Crystal; Symmetry; System; Theory; Result
HfSn2PtS8; P3m1, #156; (0001) plane strained biaxially by +3.6%, remaining dimensions unchanged; rev-vdW-DF2; "median of the optical transition energies 3.701 eV; E(ε) − E(0) 28.30 meV/atom; average of the two in-plane principal stresses (tension taken as positive) 5.458 GPa"
Cu2AlBS4; C2, #5; -; HSE; median of the optical transition energies 7.665 eV
MgTe; Fm-3m; +1% uniaxial strain along [001], other dimensions held; r²SCAN; median of the optical transition energies 4.853 eV
Al3AsS3; Cm; -; GGA-PBEsol; median of the optical transition energies 5.598 eV
BiInO3; Pna21; +2.25% biaxial strain in the (100) plane; HSE06+BSE; median of the optical transition energies 5.752 eV
RbMgBiCl6; P312; at 4.5 GPa; r²SCAN; median of the optical transition energies 9.228 eV
Ga4Al4P5As3; Pmm2, #25; at a pressure of 4 GPa; r²SCAN; median of the optical transition energies 5.007 eV
Ca2Ga2O5; Ima2, #46; -1.2% [010] uniaxial strain; GGA-PBEsol; "median of the optical transition energies 8.749 eV; E(ε) − E(0) 1.002 meV/atom; σ_uniaxial (tensile > 0) -2.032 GPa"